Computed values

| compound | symmetry | system | functional | remark | result |
|---|---|---|---|---|---|
| WCu | Pmma | on the lattice of WIr | r2SCAN meta-GGA | - | density of states within about 0.2 eV of the Fermi level 0.608 states/eV per atom; mean Fermi velocity 4.591 10⁵ m/s |
| Ta3W2C5 | Immm | +0.5% biaxial strain in the (001) plane | r2SCAN meta-GGA | - | density of states within about 0.2 eV of the Fermi level 0.388 states/eV per atom |
| Co5Cu3 | Fmm2 | -1.5% biaxial strain in the (010) plane | GGA-PBE | - | density of states within about 0.2 eV of the Fermi level 0.923 states/eV per atom; spin polarisation near the Fermi level -65.42 %; largest spin moment on one atom 1.622 μB |
| Ag5AuIn2 | C222 | - | GGA-PBEsol | doubtful: the k-mesh, or the interpolation on it, may be too coarse | density of states within about 0.2 eV of the Fermi level 0.300 states/eV per atom |
| VTaCSi | R3m | -1% uniaxial strain along [0001] | DFT-LDA | - | density of states within about 0.2 eV of the Fermi level 0.847 states/eV per atom; mean Fermi velocity 3.649 10⁵ m/s; energy relative to the unstrained cell 0.612 meV/atom; uniaxial stress, positive in tension -1.628 GPa |
| LaMnPb2 | I4/mmm | - | PW91 | not the ground state | density of states within about 0.2 eV of the Fermi level 0.804 states/eV per atom; spin polarisation near the Fermi level -19.23 %; largest spin moment on one atom 3.840 μB |
| TiNbAl6 | C2/m | - | GGA-PBE | - | density of states within about 0.2 eV of the Fermi level 0.322 states/eV per atom |
| V2RuFe | P4/mmm | -1.6% biaxial strain in the (100) plane | LAK | doubtful | density of states within about 0.2 eV of the Fermi level 0.916 states/eV per atom; spin polarisation near the Fermi level 14.31 %; largest spin moment on one atom 2.233 μB |